Computed values

1. tetragonal Sr2MnSbO6 [I4/m, tetragonal]: r2SCAN+U mass density 5.95 g/cm3, formation energy with respect to competing phases -23 meV per atom